r2SCAN+U gives cubic Cs2MnBr6 in Fm-3m, cubic a computed least direct gap of 0.61 eV.